When inverse Heusler Fe2CoAl is calculated with r²SCAN (remark: doubtful; without LO-TO splitting), the top zone-centre optical mode is 360 cm^-1.
We ran r2SCAN-L on a silicon-for-aluminum substitution (Si_Al) in Ga5AlSb6 (space group No. 25) (1/4 substitution) (remark: doubtful: it includes the strain energy of another functional's geometry) and found that its substitutional energy is 1.4 eV.
We ran r²SCAN on a rhenium-for-zinc substitution (Re_Zn) (site 2 of 4) in 8H-zinc sulfide (space group No. 186) (1/24 substitution) and found that its M_tot per cell is 1 μB and its largest on-site spin moment is 0.474 μB.
When a (001)-oriented surface of Pd6Au3In2Sb (space group No. 71) (6.4 Å slab) is calculated with r²SCAN, the surface energy per unit area is 1.2 J m-2.
We ran HISS on a sheet of NiRe2O8 (space group P-3m1) (2 layers) and found that its ionization potential is 10.3 eV.
We ran HISS on In substituting for Mo in CaMoO3 (space group Pnma) (1 in 8) and found that its electronic DOS in a window of about ±0.4 eV centered on the Fermi energy is 0.156 states/eV per atom.
When ordered Ta0.25Nb0.75Ru3 (space group No. 229) is calculated with WC (remark: doubtful: it includes the strain energy of another functional's geometry), the formation energy referenced to the Pm-3m phases of NbRu3 and TaRu3 is -0.382 meV per atom.
We ran r²SCAN on Pd substituting for Au in LaAuBi (space group P63/mmc) (1 in 12) and found that its calculated ε(lowest unoccupied) − ε(highest occupied) is 0.000 eV.
We ran HISS+SOC on the (010) surface of Y2ScGaN4 (space group C2/m) (4.9 Å film) (remark: doubtful: the run may have ended in a false, metastable or unconverged electronic or spin state) and found that its work function is 3.9 eV.
When a titanium-for-zirconium substitution (Ti_Zr) (17-fold site) in Zr5CoSb3 (space group No. 193) (1/20 substitution) is calculated with r2SCAN+rVV10, the electronic DOS in a window of about ±0.4 eV centered on the Fermi energy is 0.654 states/eV per atom.
We ran PET-OMat-S (machine-learned potential) on a (010)-oriented surface of ordered Cd0.2Zn0.8Se0.6Te0.4 (space group No. 44) (4.2 Å slab) and found that its surface energy per unit area is 0.2 J m-2.
We ran r2SCAN+SOC on ZrTiAs (space group No. 139) and found that its calculated E_gap is 0.0 eV.
We ran BEEF-vdW on V2Co5Ni (space group No. 139) (remark: doubtful) and found that its electronic DOS in a window of about ±0.4 eV centered on the Fermi energy is 0.902 states/eV per atom, its degree of spin polarisation around E_F is -37.16 % and its largest on-site spin moment is 0.741 μB.
When a copper-for-nickel substitution (Cu_Ni) (6-fold site) in MnNi5Se8 (space group No. 119) (1/10 substitution) is calculated with BEEF-vdW, the electronic DOS in a window of about ±0.4 eV centered on the Fermi energy is 0.628 states/eV per atom, the degree of spin polarisation around E_F is -11.05 %, the M_tot per cell is 1.649 μB and the largest on-site spin moment is 2.082 μB.
We ran HSE06 on a copper-for-nickel substitution (Cu_Ni) (site 2 of 7) in PdNi7Ge4 (space group No. 6) (1/14 substitution) and found that its electronic DOS in a window of about ±0.4 eV centered on the Fermi energy is 0.282 states/eV per atom.
When neutral interstitial arsenic (As_i) in ordered AlAs0.25Sb0.75 (space group No. 121) (supercell size: 32 atoms, reference: pure elements) is calculated with r²SCAN, the defect formation enthalpy ΔH_f is 2.7 eV.
We ran SevenNet-l3i5 (machine-learned potential) on ZrIrAlGa (space group No. 36) and found that its ΔE_f is -0.8 eV per atom.
We ran MGGAC on CsSmS2 (space group No. 166) and found that its electronic DOS in a window of about ±0.2 eV centered on the Fermi energy is 1.102 states/eV per atom, its mean Fermi velocity ⟨v_F⟩ is 0.614 10⁵ m/s, its degree of spin polarisation around E_F is 100 % and its largest on-site spin moment is 4.964 μB.
When a (001)-oriented surface of SrYCuSe3 (space group No. 11) (8.7 Å slab) is calculated with mTASK, the ionization potential is 4.3 eV.
When TlAuSe (space group No. 12) is calculated with WC, the electronic DOS in a window of about ±0.4 eV centered on the Fermi energy is 0.116 states/eV per atom.
We ran LDA on As substituting for S (site 2 of 2) in Sc3InS6 (space group R3) (16.7% As) (remark: doubtful: the moment doesn't fit the electron count, so bands are partly filled on this k-mesh) and found that its M_tot per cell is 0.757 μB and its largest on-site spin moment is 0.505 μB.
We ran AM05 on the (100) surface of Fe6PtNi2 (space group C2/m) (10.5 Å film) (remark: doubtful: it includes the strain energy of another functional's geometry) and found that its surface energy per unit area is 3.4 J m-2.
When a (100)-oriented surface of silver metaborate (space group No. 15) (8.7 Å slab) is calculated with HSE03, the calculated E_gap is 2.4 eV.
We ran r²SCAN on Sr substituting for La (8-fold site) in La3Pd2Sn4 (space group C2/m) (1 in 12) and found that its unit-cell parameter a is 11.70 Å, its unit-cell parameter b is 4.716 Å, its length of lattice vector c is 9.043 Å, its mean distance between the dopant and its 8 nearest neighbours is 3.483 Å and its volumetric strain based on volume per atom is 0.438 %.